First-principles data

## CdS2Zn (Pmm2, orthorhombic), selenium incorporated on the sulfur sublattice (Se_{S}) (next to 4 Cd), 1/12 substitution
DFT (r2SCAN) results
substitutional energy: 0.2 eV

## Cd5SeTe4 (I-4m2, tetragonal), bismuth incorporated on the tellurium sublattice (Bi_{Te}) (site 2 of 2), 1/12 substitution
PET-MAD-S 1.6 (machine-learned potential) results
substitutional energy: 1.8 eV